A C atom (bonded to 3 H and C) of intact adsorbed HNEtMe on adsorbate-free Ir(111) (coverage = 0.98/nm2) was studied in r2SCAN ΔSCF on r2SCAN+rVV10 geometries (remark: its lab check passed, but had no case like this), where its core-level C 1s binding energy (from the Fermi level, calibrated to one measured line) equals 284.44 eV. Within PBEsol ΔSCF on r2SCAN+rVV10 geometries, a C atom (in C12H14Y; bonded to 3 H and C; one of 2 alike) of the adsorbed product of the step O-H* + Y(MeCp)3 → O-Y(MeCp)2* + MeCpH on low-cristobalite SiO2 (101) facet terminated by single silanols at 4.9/nm² (coverage = 0.61/nm2) (remark: its lab check passed, but had no case like this; the product may have lower forms) is found to have a core-level C 1s binding energy (from the vacuum level of the adsorbate-free surface, calibrated to one measured line) of 289.98 eV. A C atom (bonded to 3 H and Al; one of 2 alike) of intact adsorbed AlHMe2 on clean (010)-oriented NiSi surface (Pnma convention, b shorter than a and c) (coverage = 0.89/nm2) was studied in r2SCAN ΔSCF on r2SCAN+rVV10 geometries (remark: its lab check passed, but had no case like this; the thin slab distorts; the surface is metastable, as it has a lower form; partly dissociated, with a bond stretched by over 18%; at best metastable, as a reacted form is lower), where its core-level C 1s binding energy (from the Fermi level, calibrated to one measured line) equals 283.19 eV. Within PBEsol ΔSCF on r2SCAN+rVV10 geometries, a C atom (in C5O5W; bonded to O and W; C-O 1.15 Å, C-W 2.04 Å; one of 4 alike) of the adsorbed product of the step W(CO)6 → W(CO)5* + CO on hydroxylated α-Al2O3(0001) (15.3 bridging OH/nm²) (coverage = 0.73/nm2) (remark: its lab check passed, but had no case like this; the product may have lower forms) is found to have a core-level C 1s binding energy (from the vacuum level of the adsorbate-free surface, calibrated to one measured line) of 291.21 eV.